Simulation summary

compound  space group  case  functional  result  experimental value
LuO₃V(1 2 1) slab  Pnma, no. 62  -  r2SCAN+U  H adsorption energy at an anion site -0.26 eV  -
Ba₂Bi₄Cd₃  Cmce, no. 64  -  r2SCAN+rVV10  total magnetic moment per atom 0.0 Bohr magnetons per atom  -
SeTeZr  P3m1, no. 156  -  r2SCAN+rVV10  mass density 5.81 g cm⁻³; energy above the convex hull of competing phases 3 meV per atom; cohesion energy 5.04 eV atom⁻¹  -
Ba₃O₆Zr₂  I4/mmm, no. 139  -  r²SCAN  elongation of the Wulff shape 1; Wulff shape flatness 1.57; relative area of the most exposed facet family in the Wulff construction 37 %; area-weighted mean surface energy from the Wulff construction 0.741 J m-2; nanoparticle formation energy (size 5 nm) -3.056 eV atom⁻¹; Wulff shape sphericity Ψ 0.88  -
Al₃Co₄Ge(0 0 1) slab  Pmmm, no. 47  slab: large  RPBE  ΔE_O (RPBE) -0.458 eV  -
BiGa₂₄Nb₇  P4/mmm, no. 123  -  r²SCAN  mass density 8.04 g cm⁻³; energy above the convex hull of competing phases 133 meV per atom; cohesion energy 3.78 eV atom⁻¹; DOS at the Fermi level 0.25 per eV per atom  -
antiperovskite ClLi₃O  -  -  r2SCAN+rVV10  ΔHf -2.0 eV atom⁻¹  -
Ga₂O₅Sr₂  Pbca, no. 61  Clᵢ  r2SCAN, against HSE06's band edges  defect donor level below the conduction band edge 2.84 eV; acceptor level above the VBM 1.98 eV; ionization energy of the deepest defect level, measured from the nearer band edge 1.98 eV  -
Co₂La₂Mg(0 4 1) slab  Cmmm, no. 65  -  r²SCAN  E_surf 0.9 J m-2  -
Ca₃Ge₄N₃Ni₄  I4/mmm, no. 139  -  r²SCAN  volume per atom 15 Å³ per atom  -
HfTi2C2  R-3m  -  r²SCAN  mass density 7.53 g cm⁻³; energy above the convex hull of competing phases 71 meV per atom; cohesion energy 7.03 eV atom⁻¹; DOS at the Fermi level 0.55 per eV per atom  -
MoO₅Zr  C2/c, no. 15  Hᵢ  the study of a defect (r2SCAN, against HSE06's band edges, with one trapped carrier's self-interaction removed)  E_form (mid-gap Fermi level, growth conditions favoring the defect) -1.05 eV  -
Nb₈O₁₁Sr₂  I4/mmm, no. 139  -  r²SCAN  volume per atom 13 Å³ per atom  -
wulfenite (MoO₄Pb)  -  -  r²SCAN  ΔHf -2.0 eV atom⁻¹  formation enthalpy = -1051.9 kJ/mol (wulfenite, 298.15 K)
orthorhombic Mo₃O₁₂Sc₂  -  element: Li  HSE  average binding energy Eb of Li inserted into the lattice voids 1.18 eV; average Li intercalation voltage 1.18 V; volumetric swelling on lithium uptake -2.1 %; calculated band gap after filling with lithium 1.33 eV  -
As₈Ga₇In  F4̄3m, no. 216  -  r²SCAN  total magnetic moment per atom 0.0 Bohr magnetons per atom  -
Mg4HgS5  Cmc21  -  r²SCAN  mass density 3.26 g cm⁻³; energy above the convex hull of competing phases 28 meV per atom; cohesion energy 3.57 eV atom⁻¹  -
HgCd2SeS2  Cmc21  -  r2SCAN+rVV10  modulus of elasticity in shear 14 GPa; Young's modulus E 40 GPa  -
CoPd2Te2  Ibam  -  r2SCAN+rVV10  incompressibility 118 GPa  -
Ba8Ag7CuTe8F8  I-4m2  (114) surface  r2SCAN+rVV10  E_surf 0.6 J m-2  -
Ga₁₅RuSi₈Te₈  C2, no. 5  -  r2SCAN+rVV10  volume per atom 25 Å³ per atom  -
Ir₃NiY₂(213̄1) slab  R3̄m, no. 166  spin polarization neglected  r²SCAN  E_surf 2.0 J m-2  -
CrRuTa₂  Fm3̄m, no. 225  -  r²SCAN  mass density 14.12 g cm⁻³; energy above the convex hull of competing phases 20 meV per atom; cohesion energy 6.66 eV atom⁻¹; DOS at the Fermi level 0.28 per eV per atom  -
Al₄Mo₂Sc  I4/mmm, no. 139  -  r²SCAN  modulus of elasticity in shear 95 GPa; Young's modulus E 233 GPa  -
Cu₃Zr₄  I4/mmm, no. 139  -  r²SCAN  energy above the convex hull of competing phases 37 meV per atom; cohesion energy 5.02 eV atom⁻¹; DOS at the Fermi level 0.67 per eV per atom  -
HfN₄Zr₄  C2/m, no. 12  -  r2SCAN+rVV10  modulus of elasticity in shear 118 GPa; Young's modulus E 301 GPa  -
As₂TeY₃  P3̄m1, no. 164  Siᵢ  r2SCAN+rVV10  binding energy of a single interstitial Si atom -4.10 eV; volume change on inserting one Si atom 19.8 Å3; change in total magnetization of the cell upon insertion of one Si atom 0.00 μB  -
CuLa₂Te₄  P2₁, no. 4  -  r²SCAN  volume per atom 31 Å³ per atom  -
Cd₃Hg₈Te₁₂Ti(1 1 1) slab  P1, no. 1  -  r2SCAN+rVV10  E_surf 0.3 J m-2  -
In4Sb2Se9  P21/m  -  DD-RSH-CAM  bandgap calculated with the DD-RSH-CAM functional 1.68 eV  -
Ge₄IrLa₂Ni₃  P4mm, no. 99  -  r²SCAN  total magnetic moment per atom 0.0 Bohr magnetons per atom  -
Al₂Ca₃O₆  I4/mmm, no. 139  -  HSE  total magnetic moment per atom 0.0 Bohr magnetons per atom  -